DFT results

formula, symmetry, method, lowest optical phonon at the zone centre (negative if imaginary) [cm⁻¹]
BeAg2SnS4, I-4, GGA-PBEsol, 35.51